Simulation summary

encounter complex in the gas-phase protolytic reaction of IrCl(CO)3 with HCOOH yielding Ir(HCOO)(CO)3 and HCl, singlet | ωB97X-D3(BJ) | r(H–Cl) for the bond made in the reaction 2.21 Å | Mayer bond order for the hydrogen–chlorine bond established in the course of the reaction 0.11
transition state for the gas-phase reaction of SiCl(CH3)3 with SiH(OSiH3)3 to give Si(CH3)3(Si(OSiH3)3) and HCl, singlet path; second reactant: a molecular model of a hydride; surface modeled: silica | ωB97X-D3(BJ) | bond-forming H···Cl distance 1.77 Å | Mayer's bond order for the nascent hydrogen-chlorine bond 0.28
activated complex in the gas-phase protolytic reaction between WOCl4 and CH3OH that yields WO(CH3O)Cl3 and HCl, singlet path | ωB97X-D3(BJ) | bond-forming H···Cl distance 1.50 Å | Mayer's bond order for the nascent hydrogen-chlorine bond 0.59
gas-phase reaction between MoOCl4 and HCl yielding the addition product Mo(OH)Cl5 | ωB97X-D3(BJ) | product H-Cl distance for the bond that was broken 2.47 Å | H–Cl Mayer bond order in the product (broken bond) 0.02 | length of the newly formed Mo–Cl bond in the product 2.35 Å | Mo-Cl Mayer BO (bond formed, product) 1.02 | length of the newly formed H–O bond in the product 0.97 Å | H-O Mayer BO (bond formed, product) 0.92
gas-phase reaction HCl + cyclo[NHSiH2NHSiH2] → NH2SiH2NHSiH2Cl, second reactant: a molecular model of a silazane ring of two Si; surface modeled: silicon nitride | ωB97X-D3(BJ) | distance between the H and Cl atoms of the reacting bond in the first reactant 1.28 Å | H-Cl Mayer BO (reacting bond, reactant 1) 0.99
complex formed between HfCl4 and SiH3OH in the gas phase before they react to yield Hf(OSiH3)Cl3 and HCl, singlet; second reactant: a molecular model of a lone silanol, in its smallest model; surface modeled: silica | ωB97X-D3(BJ) | r(H–Cl) for the bond made in the reaction 2.61 Å | Mayer bond order for the hydrogen–chlorine bond established in the course of the reaction 0.03
activated complex in the gas-phase protolytic reaction between NbCl5 and CH3OH that yields Nb(CH3O)Cl4 and HCl, singlet path | ωB97X-D3(BJ) | bond-forming H···Cl distance 1.44 Å | Mayer's bond order for the nascent hydrogen-chlorine bond 0.66
transition state of the gas-phase addition Nb((CH3)3CN)(N(CH3)2)3 + HCl → Nb((CH3)3CNH)(N(CH3)2)3Cl, singlet path | ωB97X-D3(BJ) | interatomic distance R(H-Cl) of the cleaving bond 1.50 Å | MBO of the breaking H–Cl bond 0.64 | bond-forming Nb···Cl distance 3.63 Å | Mayer's bond order for the nascent niobium-chlorine bond 0.17 | bond-forming H···N distance 1.39 Å | Mayer's bond order for the nascent hydrogen-nitrogen bond 0.27
transition structure of the gas-phase HfCl4 + SiH3NHSiH3 → Hf(N(SiH3)2)Cl3 + HCl reaction, singlet path; second reactant: a molecular model of an imide bridge; surface modeled: silicon nitride | ωB97X-D3(BJ) (remark: another of the model's groups binds in the highest saddle, which may lie too low) | bond-forming H···Cl distance 1.35 Å | Mayer's bond order for the nascent hydrogen-chlorine bond 0.81
the reactant complex of the gas-phase reaction HCl + Si(NH2)3 → H + SiCl(NH2)3, doublet; second reactant: a molecular model of a K centre, which is a threefold Si with an unpaired electron; surface modeled: silicon nitride | ωB97X-D3(BJ) | r_H–Cl (bond cleaved in the reaction) 1.34 Å | Mayer bond order of the H–Cl bond broken in the reaction 0.85 | r(Si–Cl) for the bond made in the reaction 3.99 Å | Mayer bond order for the silicon–chlorine bond established in the course of the reaction 0.00
precursor complex of the gas-phase HCl + Si(O)(OSiH3)2 reaction yielding SiCl(OH)(OSiH3)2, singlet; second reactant: a molecular model of a silanone, which is an Si=O; surface modeled: silica | ωB97X-D3(BJ) | r_H–Cl (bond cleaved in the reaction) 1.34 Å | Mayer bond order of the H–Cl bond broken in the reaction 0.86 | r(H–O) for the bond made in the reaction 1.62 Å | Mayer bond order for the hydrogen–oxygen bond established in the course of the reaction 0.11 | r(Si–Cl) for the bond made in the reaction 3.72 Å | Mayer bond order for the silicon–chlorine bond established in the course of the reaction 0.04
transition state for gas-phase addition of HCl to MoO2Cl2 to form MoO(OH)Cl3, singlet path | ωB97X-D3(BJ) | interatomic distance R(H-Cl) of the cleaving bond 1.63 Å | MBO of the breaking H–Cl bond 0.42 | bond-forming Mo···Cl distance 2.73 Å | Mayer's bond order for the nascent molybdenum-chlorine bond 0.54 | bond-forming H···O distance 1.16 Å | Mayer's bond order for the nascent hydrogen-oxygen bond 0.50
the transition state of the gas-phase silylation HfCl4 + SiH4 → Hf(SiH3)Cl3 + HCl, singlet path | ωB97X-D3(BJ) | bond-forming H···Cl distance 1.38 Å | Mayer's bond order for the nascent hydrogen-chlorine bond 0.67
transition state of the gas-phase reaction MoOCl4 + Si(OH)(CH3)(OSiH3)2 → MoO(OSi(CH3)(OSiH3)2)Cl3 + HCl, singlet path; second reactant: a molecular model of a silanol beside a methyl; surface modeled: a low-k organosilicate | ωB97X-D3(BJ) | bond-forming H···Cl distance 1.54 Å | Mayer's bond order for the nascent hydrogen-chlorine bond 0.54